DFT results

Within PBEsol (partly with r2SCAN force constants) + T-matrix and Boltzmann transport, a Cr_Al center in AlN (q = -1, S = 4/2, n_def = 1×10²⁰ cm⁻³, without phonon–carrier scattering, orientational average) (remark: the same calculation in r2SCAN missed its lab check on dopants that give free carriers; leaves out scattering by the defect's spin or reorientation; sensitive to a small gap between the defect's levels) is found to have a κL (300 K, defect mass perturbation only) of 221 W/m-K.
In–As bond cleavage in In(OH)2(H2O)-AsH2 (a cluster model of InAs) by OH⁻ in aqueous solution (1 further explicit water, etchant at 1 mol/L, an alternative to the lowest path found, hydrolysis) was studied in LC-ωPBE-D3(BJ)/SMD//B3LYP-D4 (remark: this method missed its lab check; the metal has fewer neighbors than in many solids, so may react far more easily than its film; the metal may hold too few waters; with so few waters the barrier may be far off; ωB97M-V's barriers on metals are below measured ones), where its Gibbs energy of activation at 25 °C taken as the largest increase from the reactants or any preceding minimum equals 105.4 kJ/mol.
Within HSE06 ΔSCF, an O atom (bonded to 4 Al at 1.85 to 2.27 Å; 2.4 Å from the defect's centre; 2.2 Å into the amorphous Al2O3 from the interface at the C face (000-1) of 4H-SiC) at an O vacancy (charge +2; 2.1 Å into the amorphous Al2O3 from the interface at the C face (000-1) of 4H-SiC) in a stack of Al2O3-covered 4H-SiC(0001) (remark: atoms' shifts narrowly missed their lab check; one small model of the interface; includes a wider rearrangement of the stack) is found to have an O 1s core-level shift with respect to the mean binding energy in the interior of a-Al2O3 without the defect of 1.04 eV.
Within GGA-PBEsol, polar orthorhombic (Pca21) ZrO2 with Nd on 6.25% of the cation sites and compensating vacancies on 1.56% of the O sites ((111) film at -2% biaxial strain, one quasi-random Zr30Nd2O63 cell, single domain, axis 1 the long one and 3 along the polarization as counted from fluorite) (remark: not checked against measurements) is found to have an elastic stiffness constant C11 of 369 GPa, an elastic stiffness constant C22 of 375 GPa, an elastic stiffness constant C33 of 371 GPa, an elastic stiffness constant C23 of 135 GPa, an elastic stiffness constant C13 of 133 GPa and an elastic stiffness constant C12 of 162 GPa.